Task: estimate the DFT-PBEsol result for CdSnS3 (space group #62).
Answer: ΔE_f -0.4 eV/atom

Q: What does hybrid DFT (HSE06) give for Ga2AlN2P (space group Imm2)?
A: The ΔE_f is -0.6 eV/atom.

Task: estimate the hybrid DFT (HSE06) result for SrGa2Se2Te2 (space group #66).
Answer: ΔE_f -1.0 eV/atom

Q: What does revTPSS give for ordered Cs0.5RbNa1.5Bi (space group #166)?
A: The ΔE_f is -0.3 eV/atom.

Task: estimate the DFT (LDA) result for In2GeSTe2 (space group #156).
Answer: ΔE_f -0.3 eV/atom

Q: What does PBEsol+D3 give for CaLa2Se4 (space group Fd-3m) (remark: doubtful: it includes the strain energy of another functional's geometry)?
A: The ΔE_f is -1.9 eV/atom.

Task: estimate the DFT (r2SCAN) result for Mg2SnO4 (space group #164).
Answer: ΔE_f -2.3 eV/atom

Task: estimate the optB86b-vdW result for SrY2F8 (space group C2/m) (remark: doubtful: it includes the strain energy of another functional's geometry).
Answer: ΔE_f -4.3 eV/atom

Q: What does DFT (r2SCAN) give for ordered PtSn0.75Si0.25S (space group #1)?
A: The ΔE_f is -0.7 eV/atom.

Task: estimate the RPA@r²SCAN result for cubic perovskite CaNbO3 (space group #221) (remark: doubtful: it includes the strain energy of another functional's geometry).
Answer: ΔE_f -2.9 eV/atom

Task: estimate the PET-OMat-S (machine-learned potential) result for Fe2CoGe (space group #123).
Answer: ΔE_f -0.1 eV/atom

Task: estimate the DFT-PBEsol result for ordered Ga0.25Sc0.5Al0.25N (space group #47).
Answer: ΔE_f -1.3 eV/atom

Q: What does SCAN+rVV10 give for MoPt3 (space group #139)?
A: The ΔE_f is -0.4 eV/atom.

Task: estimate the DFT-PBEsol result for Mg2AuAlTe4 (space group #121).
Answer: ΔE_f -0.5 eV/atom

Task: estimate the rVV10 result for CdGe2O2Br2 (space group C2/m).
Answer: ΔE_f -1.2 eV/atom

Q: What does DFT-PBEsol give for ordered Mg0.75Hg0.25S0.25Se0.75 (space group #38)?
A: The ΔE_f is -1.0 eV/atom.